{"compound": "K2Si2O5", "space_group": "Cc", "experiment": "formation enthalpy = -2508.7 kJ/mol (monoclinic, 298 K)", "method": "DFT (PBE)", "E_f [eV atom⁻¹]": -2.5}
{"compound": "BaPd(IO3)4", "space_group": "P1", "method": "PBE0", "E_f [eV atom⁻¹]": -0.6}